* elementary step Mo(NH₂)F₅* + H* → Mo(NH₂)F₄* + HF* on β-Mo₂N(001) with mixed Mo/N termination: optB88-vdW//rev-vdW-DF2 (remark: this method puts whole depositions too far uphill) reaction energy E_rxn, non-interacting separate adsorbates -0.71 eV
* the reaction CF2O* → CFO* + F* on Cu(111): RPBE//rev-vdW-DF2 (remark: not checked against measurements) reaction energy E_rxn, non-interacting separate adsorbates 0.18 eV